Simulation summary

At the r2SCAN meta-GGA level, Nb4SiBi2 (I4/mcm) shows a unit-cell parameter a of 10.65 Å, a lattice parameter c of 4.934 Å, a mass density of 9.704 g/cm^3, a mean NN distance of 2.685 Å and a minimum nearest-neighbour distance of 2.467 Å.

At the HSE06 hybrid DFT level, the (100) intermetallic Fe3Al surface (I4/mmm) (10.0-Å-thick slab) shows a calculated electronic band gap of 0.0 eV. When bulk Fe3Al (Fm-3m) is measured, the band gap is 0 eV (metallic, no gap).

At the DFT (PBEsol) level, Al2 Au2 S1 Te3 (P1) shows a mass density of 6.804 g/cm^3, a mean NN distance of 2.456 Å and an avg. distance from Au to its 4 NNs of 2.786 Å.

At the HSE06 hybrid DFT level, the (110) intermetallic SrCaPtAu surface (F-43m) (7.6-Å-thick slab) (remark: doubtful) shows a density of states N(E) averaged over approximately EF ± 0.2 eV of 0.246 states/eV per atom.

At the DFT (PBEsol) level, a (010)-oriented surface of iridium boride (IrB) (Pnma) (5.7-Å-thick slab) shows a density of states N(E) averaged over approximately EF ± 0.4 eV of 0.317 states/eV per atom.

According to BLYP+D3(BJ), the (010) surface of CaAs2 (P21/m) (7.5 Å film) (remark: doubtful: it includes the strain energy of another functional's geometry) has a surface formation energy of 1.1 J/m².

According to r2SCAN meta-GGA, Ag4 Fe2 S1 Se7 Sn2 (Pm) (remark: not the ground state; doubtful: it includes the strain energy of another functional's geometry) has an enthalpy of mixing ΔH_mix from the Pmn21 end members Ag2FeSnSe4 and Ag2FeSnS4 of -0.059 meV per atom.

According to r2SCAN meta-GGA, a neutral Zr antisite on the Ti site in a sheet of ordered Zr0.25Ti0.75Se2 (supercell of 36 atoms) has a separation of the outermost nuclei along the surface normal of 3.162 Å, an average nearest-neighbor outward relaxation at the defect site of 0.102 Å and a max. displacement of host atoms of 0.106 Å.

According to rVV10, an As substitutional on S (site 4 of 5) in Mo3 S5 Te3 Zr1 (P3m1) (1 of 20 replaced) has a density of states N(E) averaged over approximately EF ± 0.4 eV of 0.312 states/eV per atom and a highest spin moment of any atom of 0.000 μ_B.

At the HSE06 hybrid DFT level, manganese chromium aluminum selenide (Mn2Cr3AlSe8) (R-3m) shows a highest spin moment of any atom of 4.465 μ_B.

At the r2SCAN meta-GGA level, intermetallic Pd2Al (Pnma) shows a unit-cell parameter a of 5.414 Å, a unit cell dimension b of 4.072 Å, a lattice parameter c of 7.804 Å, a mass density of 9.260 g/cm^3, a mean NN distance of 2.548 Å and a minimum nearest-neighbour distance of 2.546 Å. When Pd2Al (Pnma) is measured, the density is 9.339 g/cm³ (X-ray).

According to HSEsol, a film with its surfaces parallel to the (101) planes of intermetallic NbRh (~11 Å thick, outermost Nb replaced by V) (remark: doubtful: the cells may differ in a second way, such as a distortion that only some of them made, so their differences needn't come from the stated change) has a WF of 4.3 eV.

At the PET-MAD-S 1.6 (machine-learned potential) level, a 2D slab of Hf1 Se3 Te3 Zr2 (Cm) (number of layers: 1) (remark: doubtful: it includes the strain energy of another functional's geometry) shows a heat of formation of -1.3 eV/atom.

According to vdW-DF2, the (10-10) intermetallic Sc3RuCo2Sn3 surface (P-62m) (12.8-Å-thick slab) has a density of states N(E) averaged over approximately EF ± 0.2 eV of 0.685 states/eV per atom, a degree of spin polarisation around EF of 0.05 % and a highest spin moment of any atom of 0.298 μ_B.

At the DFT (PBEsol) level, Ge1 Ni2 Rh1 Sc3 Si2 (Pm) shows a heat of formation of -1.0 eV/atom.

According to HSE06 hybrid DFT, a (100)-oriented surface of yttrium antimonide (Y2Sb) (P4/nmm) (8.8-Å-thick slab) has a WF of 3.2 eV.